HSE06 run on zircon-type hafnium silicate, Ti_Hf-F_O complex, charge 0, spin 1/2, about Cs symmetry, nucleus: Hf with 8 O at 2.11 to 2.27 Å, 3.57 Å from the atom with the most spin (remark: hardly checked against measurements for such a metal; the isotropic part lacks core polarization) finished: hafnium-177 hyperfine interaction tensor eigenvalue closest to zero = 8.42 MHz, principal component of A(¹⁷⁷Hf) with the second-largest magnitude = 8.56 MHz, ¹⁷⁷Hf A-tensor eigenvalue of largest magnitude = 9.81 MHz
HSE06 run on alpha-alumina, Hf_Al-C_O complex, charge 0, spin 1/2, about C1 symmetry, nucleus: Hf with 5 O at 1.99 to 2.15 Å and 1 C at 2.05 Å, part of the defect, 2.05 Å from the atom with the most spin (remark: the isotropic part lacks core polarization) finished: hafnium-177 hyperfine interaction tensor eigenvalue closest to zero = 194 MHz, principal component of A(¹⁷⁷Hf) with the second-largest magnitude = 195 MHz, ¹⁷⁷Hf A-tensor eigenvalue of largest magnitude = 255 MHz
HSE06 run on monoclinic hafnium oxide, Zr_Hf-Zr_Hf complex, charge -1, spin 1/2, about C1 symmetry, nucleus: Hf with 7 O at 2.04 to 2.26 Å, 3.56 Å from the atom with the most spin (remark: hardly checked against measurements for such a metal; the isotropic part lacks core polarization) finished: hafnium-177 hyperfine interaction tensor eigenvalue closest to zero = 8.45 MHz, principal component of A(¹⁷⁷Hf) with the second-largest magnitude = 9.23 MHz, ¹⁷⁷Hf A-tensor eigenvalue of largest magnitude = 9.57 MHz
HSE06 run on HZO [Pc], La_Zr-La_Hf complex, polar orthorhombic phase, Hf and Zr in alternate (001) planes, charge -1, spin 1/2, about C1 symmetry, nucleus: Hf with 7 O at 2.11 to 2.15 Å, 2.14 Å from the atom with the most spin (remark: this charge is never the stable one; the defect's images may have set the spin's place; the isotropic part lacks core polarization) finished: hafnium-177 hyperfine interaction tensor eigenvalue closest to zero = -15.0 MHz, principal component of A(¹⁷⁷Hf) with the second-largest magnitude = -15.2 MHz, ¹⁷⁷Hf A-tensor eigenvalue of largest magnitude = -16.5 MHz